DFT results

Al2GeI2, sheet, two layers, parallel, I over Ge by PBE+D3(BJ) -> density of states N(E) averaged over approximately EF ± 0.2 eV 0.213 states/eV per atom, bilayer binding energy 0.273 J/m2
TiSSe, sheet, two layers, turned 180°, Se over S by vdW-DF-cx -> density of states N(E) averaged over approximately EF ± 0.2 eV 0.240 states/eV per atom, bilayer binding energy 0.266 J/m2
Ce2TeI2, sheet, two layers, parallel, I over I by PBE+D3(BJ) -> density of states N(E) averaged over approximately EF ± 0.2 eV 2.596 states/eV per atom, spin polarisation in the vicinity of the Fermi level 80.81 %, highest spin moment of any atom 1.034 μB, bilayer binding energy 0.175 J/m2
IrO2, sheet, two layers, parallel, O over a deeper O by r²SCAN+D3(BJ) -> density of states N(E) averaged over approximately EF ± 0.2 eV 0.840 states/eV per atom, bilayer binding energy 0.386 J/m2